Within PBE, the FeVSb (110) surface in F-43m (6.1 Å thick film) (remark: doubtful) is found to have a mean NN distance of 2.477 Å, a film thickness t from the outermost nuclear positions of 4.565 Å and a minimum atomic pair distance r_min of 2.400 Å.

Substitutional Hg on the Al site in calcite-type aluminum orthoborate in R-3c (1 in every 8 substituted) was studied in r2SCAN (remark: doubtful: it includes the strain energy of another functional's geometry), where its substitution energy equals 10.12 eV.

the bronze-phase titanium dioxide (100) surface (5.8 Å thick film) was studied in SevenNet-l3i5 (machine-learned potential), where its surface formation energy equals 0.36 J m⁻². When TiO2 (rutile, P42/mnm) is measured, the mean surface energy is 2.2 J/m² (calorimetry).

Within PBEsol, the CsHClF (010) surface in Ima2 (6.9 Å thick film) is found to have an EA of 1.63 eV.

Within PBEsol, a sheet of Sc4Sb4Se8TeS3 (remark: doubtful: the cell and its end members may not have kept one structure) is found to have a mixing energy relative to isostructural ScSbSe2Te and ScSbSe2S sheets of -1.296 meV/atom.

Within LDA, SrBaF4 in R-3m is found to have a polycrystalline shear modulus in the Voigt-Reuss-Hill approximation of 31.21 GPa, an E_Hill of 82.69 GPa, an elastic stiffness coefficient c11 of 118.4 GPa, an elastic stiffness coefficient c12 of 58.80 GPa and an elastic stiffness coefficient c13 of 57.76 GPa.

Within PBE, the Ni2GeSi (100) surface in Pmn2_1 (8.5 Å thick film) is found to have a surface formation energy of 1.60 J m⁻².

An ultrathin sheet of In2ClBr in Amm2 (1 monolayer) was studied in rev-vdW-DF2, where its E_f equals -0.82 eV atom⁻¹.

A neutral Hf vacancy (site 1 of 2) in GeHf5N8 in I-4 (28-atom cell) was studied in PBE, where its average outward movement of the atoms coordinating the defect site equals 0.429 Å and its maximum host-atom displacement equals 0.845 Å.

Within PBE, the hexagonal sodium antimonide (0001) surface (14.3 Å thick film) is found to have a computed energy gap of 0.51 eV. In the lab, Na3Sb (hexagonal, Na3As type, P63/mmc) shows a band gap of 1.1 eV (n-type).

Ga2NAs in R3m was studied in PBEsol, where its E_f equals -0.10 eV atom⁻¹.

Within r2SCAN, the NiRuSi4 (101) surface in P4/mmm (6.4 Å thick film) (remark: doubtful: it includes the strain energy of another functional's geometry) is found to have a surface formation energy of 1.20 J m⁻².